Calculated properties

According to vdW-DF2, La6SbBi5 (space group C2/m) (remark: doubtful: it includes the strain energy of another functional's geometry) has a ΔEf of -1.04 eV/atom.

At the HSE06 hybrid DFT level, Ba2SrFeO6 (space group I4/m) (remark: doubtful: it includes the strain energy of another functional's geometry) shows a ΔEf of -1.99 eV/atom.

At the GGA-PBEsol level, Mg2Zn8Se2Te3S5 (space group Pm) shows a ΔEf of -0.75 eV/atom.

At the HSE06 hybrid DFT level, MgNi6In5 (space group C2/m) (remark: doubtful: it includes the strain energy of another functional's geometry) shows a ΔEf of -0.23 eV/atom.

According to vdW-DF2, NaMg2AlSe4 (space group I-42m) has a ΔEf of -1.30 eV/atom.

According to rVV10, ordered WS0.5Te1.5 (space group P-3m1) has a ΔEf of -0.14 eV/atom.

At the r2SCAN meta-GGA level, Sc4Ni3PtPd4Zn2Cd2 (space group Fmm2) shows a ΔEf of -0.62 eV/atom.

According to DFT-LDA, CaC12 (space group P6/mmm) (remark: doubtful: it includes the strain energy of another functional's geometry) has a ΔEf of -0.04 eV/atom.

At the r2SCAN meta-GGA level, Y3LuSc4In4O2 (space group Amm2) shows a ΔEf of -1.38 eV/atom.

According to DFT-LDA, Mg2ZnO3 (space group Cmc2_1) has a ΔEf of -2.56 eV/atom.

According to DFT-LDA, NbMnCoGa (space group F-43m) (remark: doubtful: it includes the strain energy of another functional's geometry) has a ΔEf of -0.27 eV/atom.

According to HSE06 hybrid DFT, PtNi2Cu3 (space group P-6m2) (remark: doubtful: it includes the strain energy of another functional's geometry) has a ΔEf of 0.08 eV/atom.